LAK + defect scattering theory run on zirconium trialuminide in I4/mmm, #139, W(Al), Al 4e site, D0_23 structure (remark: not checked against measurements) finished: Δρ0,avg/c in the dilute limit = 43.3 μΩ cm per at.%
RPBE + defect scattering theory run on cobalt disilicide in Fm-3m, #225, off-center F on Co's site (remark: not checked against measurements) finished: specific residual resistivity (dilute limit) = 21.5 μΩ cm per at.%
r²SCAN + defect scattering theory run on titanium disilicide in Fddd, #70, off-center N on Si's site, a < b < c (remark: not checked against measurements) finished: Δρ0,avg/c in the dilute limit = 28.3 μΩ cm per at.%, a-axis residual resistivity per atomic percent in the dilute limit = 23.4 μΩ cm per at.%, dilute-limit defect resistivity per at.% for current along b = 27.1 μΩ cm per at.%, c-axis residual resistivity per atomic percent in the dilute limit = 34.3 μΩ cm per at.%
RPBE + defect scattering theory run on NiSi in Pnma, Ni on Si's site (remark: not checked against measurements) finished: Δρ0,avg/c in the dilute limit = 10.2 μΩ cm per at.%